At the DFT-PBE level, Ba2SrTi3O9 (Cmmm, #65) shows an a of 5.662 Å, a lattice parameter b of 16.96 Å, a c lattice constant of 4.000 Å, a crystallographic density Dx of 5.617 g/cm³, an average distance from each atom to its closest neighbor of 2.158 Å and an avg. distance from Ti to its 6 NNs of 2.001 Å.
At the DFT-PBE level, Al-site Cd (6-fold site) in Pt2Al3 (P-3m1, #164) (1/18 substitution) shows an a of 4.263 Å, a c lattice constant of 5.260 Å, a mean dopant-site bond length (CN = 6) of 2.728 Å and an atomic volume change ΔΩ/Ω0 of 1.687 %.
According to DFT-PBE, In3La3TlGa2 (P3, #143) has an a of 7.862 Å and a c lattice constant of 4.610 Å.
According to DFT-PBEsol, a sheet of ordered PbS0.5Se0.5 has an a of 4.249 Å, a lattice parameter b of 4.258 Å, an average distance from each atom to its closest neighbor of 2.709 Å, a distance between the outermost atomic planes of 2.802 Å and an avg. distance from Pb to its 3 NNs of 2.877 Å.